Calculated properties

Task: estimate the r²SCAN result for the (110) surface of TaNbMoMn [P4mm] (13.2 Å film) (remark: doubtful: the cells may be in different spin or electronic states, so their differences needn't come from the stated change).
Answer: E_vac − E_F 4.53 eV

Q: What does r2SCAN+SOC give for the (110) surface of Zr4WZn3 [P4/mmm] (7.1 Å film)?
A: The E_vac − E_F is 4.21 eV.

Q: What does WC give for the (110) Au3In3Sn2 surface [Pmm2, no. 25] (9.5-Å-thick slab)?
A: The E_vac − E_F is 4.37 eV.

Task: estimate the BEEF-vdW result for the (110) Rh5Cu surface [C2/m, no. 12] (10.2-Å-thick slab).
Answer: E_vac − E_F 4.85 eV

Q: What does r2SCAN+D3(BJ)-ATM give for the (001) Ti3B3N surface [Cmcm, no. 63] (6.0-Å-thick slab)?
A: The E_vac − E_F is 3.86 eV.

Q: What does HSE12s give for the (311) Cr surface [Im-3m, no. 229] (6.4-Å-thick slab)?
A: The E_vac − E_F is 4.11 eV.
In the lab, Cr (Im-3m) shows a work function of 4.5 eV (in vacuum).

Q: What does r²SCAN give for the (11-20) surface of V2Mn3CoSi2 [R3m] (5.9 Å film) (remark: doubtful)?
A: The E_vac − E_F is 4.67 eV.

Q: What does r²SCAN give for a (101)-cut slab of CoIn2 (thickness of about 8 Å, with substitution of the outermost Co by Ni) (remark: doubtful: the cells may be in different spin or electronic states, so their differences needn't come from the stated change)?
A: The E_vac − E_F is 4.48 eV.

Q: What does r2SCAN+SOC give for the (100) WRh2Cu surface [I4/mmm, no. 139] (5.8-Å-thick slab)?
A: The E_vac − E_F is 4.86 eV.

Q: What does HSE12s give for the (100) ScZrTi2P2 surface [I4mm, no. 107] (3.7-Å-thick slab)?
A: The E_vac − E_F is 3.59 eV.

Q: What does LDA give for an ultrathin sheet of TaSn3S4Se4 [Pm, no. 6] (1-layer)?
A: The E_vac − E_F is 5.76 eV.

Q: What does GGA-PBEsol give for a (001)-cut slab of AgFeO2 (~10 Å thick, indexed on the ordered crystal's axes)?
A: The E_vac − E_F is 4.37 eV.

Q: What does HSE give for the (10-10) ScIrGa surface [P-62m, no. 189] (18.2-Å-thick slab)?
A: The E_vac − E_F is 3.41 eV.

Task: estimate the r2SCAN+rVV10 result for the (10-10) surface of MnCuGa [P-62m] (8.1 Å film).
Answer: E_vac − E_F 4.49 eV

Q: What does GGA-PBEsol give for the (100) YbAu2Si2 surface [I4/mmm, no. 139] (8.5-Å-thick slab)?
A: The E_vac − E_F is 4.34 eV.

Q: What does r2SCAN+SOC give for the (10-11) YAlSi2 surface [P-3m1, no. 164] (6.7-Å-thick slab)?
A: The E_vac − E_F is 4.32 eV.

Task: estimate the BEEF-vdW result for the (10-10) surface of Pt3Cu2 [P-3m1] (7.0 Å film).
Answer: E_vac − E_F 5.29 eV

Q: What does LDA give for the (110) Ca4Al2N surface [I4_1/amd, no. 141] (8.5-Å-thick slab)?
A: The E_vac − E_F is 2.71 eV.

Q: What does r²SCAN give for the (101) V2Co2Zn surface [P4/mbm, no. 127] (9.9-Å-thick slab)?
A: The E_vac − E_F is 3.94 eV.

Task: estimate the HSE result for the (101) Ti2Ag surface [I4/mmm, no. 139] (11.3-Å-thick slab).
Answer: E_vac − E_F 3.27 eV

Q: What does optB88-vdW give for the (10-10) surface of Hf3Ti3Ge2Si [P-62m] (6.0 Å film)?
A: The E_vac − E_F is 4.00 eV.

Task: estimate the WC result for the (110) Ta2WMo surface [P4/mmm, no. 123] (6.8-Å-thick slab).
Answer: E_vac − E_F 4.45 eV

Task: estimate the r²SCAN result for the (010) Sc2Ni2Si surface [C2/c, no. 15] (5.0-Å-thick slab).
Answer: E_vac − E_F 3.67 eV

Task: estimate the BEEF-vdW result for the (100) HfZr5N5 surface [C2/m, no. 12] (14.5-Å-thick slab).
Answer: E_vac − E_F 3.23 eV

Q: What does optB88-vdW give for the (100) SrCo2Ga2 surface [P4/nmm, no. 129] (10.4-Å-thick slab)?
A: The E_vac − E_F is 3.21 eV.

Q: What does r2SCAN+rVV10 give for the (110) ZrNiCuAl surface [F-43m, no. 216] (6.5-Å-thick slab)?
A: The E_vac − E_F is 4.15 eV.

Task: estimate the HSE result for a (001)-cut slab of LaRuIn4 (~15 Å thick, indexed on the ordered crystal's axes, outermost In replaced by Sn).
Answer: E_vac − E_F 3.32 eV

Q: What does LDA give for the (11-20) surface of Zr2AlN [R-3m] (9.6 Å film)?
A: The E_vac − E_F is 3.43 eV.

Q: What does BEEF-vdW give for the (101) PdFeOTe surface [P4/nmm, no. 129] (7.0-Å-thick slab)?
A: The E_vac − E_F is 4.84 eV.

Task: estimate the r2SCAN+rVV10 result for the (10-10) Hf3Rh2NiGa3 surface [P-62m, no. 189] (18.4-Å-thick slab).
Answer: E_vac − E_F 4.13 eV

Task: estimate the HSE result for the (11-20) BeHfSi surface [P6_3/mmc, no. 194] (5.5-Å-thick slab).
Answer: E_vac − E_F 4.34 eV

Q: What does LDA give for the (100) Sc5Bi surface [Cmmm, no. 65] (4.5-Å-thick slab)?
A: The E_vac − E_F is 2.73 eV.